DFT results

According to DFT (LDA), a nanosheet of HfSSe (+1.5% biaxial strain in its plane) has a hole mass (harmonic mean over directions) of 0.188 m_e, an energy relative to the unstrained cell of 4.616 meV/atom and a mean in-plane stress, positive in tension of 1.347 N/m.